Simulation summary

HSE06//r2SCAN+rVV10 predicts that bromine-modified amorphous HfO2 in which 3.3 out of 6.7 OH per nm² have been substituted by Br (1.20 nm² surface cell) (remark: a rebuilt layer, which a real surface needn't reach; one patch of a glass that a learned potential made) has a change in vacuum level on surface modification, aligned to the potential in the slab interior of 1.56 eV.
r2SCAN+rVV10 gives silicon (110), monolayer hydrogen-terminated (one H per top Si atom), after 7.2 H per nm² are replaced by fluorine (1.25 nm² surface cell) (remark: this method missed its lab check on level shifts) a change in vacuum level on surface modification, aligned to the potential in the slab interior of 1.28 eV.